Simulation summary

compound  case  functional  remark  effective formation energy (against the bulk, stoichiometric crystal at 300 °C) [eV]
the Si adatom on Si-terminated C49 TiSi2(110)  top atoms shifted to the lowest form found in the cut's own cell  PBEsol  not checked against measurements; its lowest form is Si vacancy plus 2 × Si adatom; may depend on the cell's size; may include the magnetism of the slab's underside; this form of the face wouldn't be stable in equilibrium  -0.08
the Si vacancy on Si/W-terminated C11b WSi2(103)  ideal cut  RPBE  not checked against measurements; this ideal face wouldn't be stable in equilibrium; may not be converged with the cell's size  1.28